First-principles data

Within MACE-MPA-0+D3(BJ) (machine-learned potential), In6AlP5Sb2 in R3m, No. 160 (+1.2% biaxial strain in the (0001) plane) is found to have an E_strained − E_unstrained of 2.671 meV/atom and an average of the two in-plane principal stresses (tension taken as positive) of 1.300 GPa. Within GW (G0W0 from HSE06), Ge2Sb2Se5 in Cm (+0.5% uniaxial strain along [100]) (remark: doubtful) is found to have a calculated E_g of 0.2 eV. Within LDA, In5GaP4Sb2 in Pmm2, No. 25 (remark: doubtful: it includes the strain energy of another functional's geometry) is found to have a formation enthalpy of -0.1 eV/atom. Ta3ReS6Se2 in Imm2, No. 44 (-3% biaxial strain in the (010) plane) was studied in HSE06+D3(BJ), where its calculated E_g equals 0.0 eV.